DFT results

trigonal Au2Zn3 [P-3m1] was studied in DFT-r2SCAN, where its V/N equals 17 Å³ per atom.

Within DFT-r2SCAN, the (100) surface of orthorhombic Rb3AuSn4 [Pmmn] (10.6 Å thick) is found to have a surface energy σ of 0.3 J/m^2.

Cu3AgTiTe4 [I222] was studied in DFT-PBEsol, where its ΔEf equals -0.3 eV atom⁻¹.

Within DFT-HSE06, the (001) surface of orthorhombic LaO3 [Cmcm] (6.2 Å thick) (remark: doubtful: it includes the strain energy of another functional's geometry) is found to have a surface energy σ of 0.7 J/m^2.

Within DFT-r2SCAN, orthorhombic BaMgO2 [Pnma] is found to have a calculated minimum direct band gap of 3.909 eV.

A rhenium-for-indium substitution (Re_In) in rock-salt InSe [Fm-3m] (sublattice concentration 1/16) was studied in r2SCAN+SOC, where its density of states N(E) averaged over approximately EF ± 0.4 eV equals 0.372 states/eV per atom.

The (010) surface of monoclinic PtPdTe2Se2 [Pc] (13.0 Å thick) was studied in DFT-r2SCAN, where its workfunction equals 4.5 eV.

The (11-20) surface of rhombohedral CdGaSbSe [R3m] (10.8 Å thick) was studied in DFT-PBEsol, where its electron affinity (EA) equals 4.0 eV.

Within DFT (LDA), BaCa2MgSnSiO8 [P3] (remark: doubtful: it includes the strain energy of another functional's geometry) is found to have an E_mix (ref. BaCa2MgSi2O8 and BaCa2MgSn2O8, both P-3) of 30.04 meV per atom.

In the lab, NaBH4 (Fm-3m) shows a formation enthalpy of -188.6 kJ/mol, or -0.3258 eV/atom (298 K). tetragonal NaBH4 [P42/nmc] was studied in PET-OMat-S+D3(BJ) (machine-learned potential), where its ΔEf equals -0.4 eV atom⁻¹.

As measured, undoped S (Fddd) has a band gap of 2.65 eV (direct). A substitutional lead atom (Pb_S) in trigonal S [P3221] (sublattice concentration 1/54) was studied in MGGAC, where its calculated maximum bandgap in the neighbourhood of the Fermi energy equals 2.474 eV and its calculated highest occupied to lowest unoccupied eigenvalue gap equals 2.474 eV.

Within DFT-r2SCAN, a calcium-for-magnesium substitution (Ca_Mg) in cubic Mg2AuAg [Fm-3m] (sublattice concentration 1/16) is found to have a substitution energy of 0.2 eV.